DFT results

Mg(C<sub>5</sub>H<sub>5</sub>)<sub>2</sub> in the solid state, molecular crystal, space group P21/c, 2 formula units per primitive cell, hypothetical packing copied from the Fe analogue
functional: rev-vdW-DF2
⟨Mg–C⟩: 2.326 Å
closest intermolecular C···H contact: 2.72 Å
shortest intermolecular H···H distance: 2.30 Å
shortest intermolecular C···C distance: 3.55 Å
closest intermolecular Mg···C contact: 4.37 Å